Calculated properties

| formula | symmetry | functional | result |
|---|---|---|---|
| IrO(PO4) | C2/c, #15 | r2SCAN meta-GGA | site moments (Ir) 0.42 μB |
| CaNbO3 | R3c | r2SCAN meta-GGA | site moments (Nb) 0.09 μB |
| CaFe4Ga8 | I4/mmm | r2SCAN meta-GGA | site moments (Ca) -0.04 μB; site moments (Fe) 2.40 μB |
| TaCr3Ga2C2 | P3m1, #156 | r2SCAN meta-GGA | site moments (Ta) -0.07 μB |
| CeTiO3Cl | C2/m, #12 | r2SCAN+U | site moments (Ce) 0.92 μB |
| CeTe3 | Cmcm, #63 | r2SCAN+rVV10 | site moments (Ce) 0.86 μB |
| Ce2O(CN2)2 | C2/c, #15 | r2SCAN meta-GGA | site moments (Ce) 0.94 μB |
| VFePd4 | Pmmm | r2SCAN meta-GGA | site moments (V) -1.48 μB; site moments (Fe) 3.42 μB |
| Tl4CeY3Se8 | R-3m, #166 | r2SCAN+rVV10 | site moments (Ce) 1.01 μB |
| LiNpSb2O8 | Cmmm, #65 | r2SCAN meta-GGA | site moments (Np) 1.78 μB |
| FeCo14Ir | Amm2, #38 | r2SCAN meta-GGA | site moments (Fe) 2.97 μB; site moments (Ir) 0.69 μB |
| Li6CrI8 | I4/mmm, #139 | r2SCAN+U+rVV10 | site moments (Cr) 3.76 μB |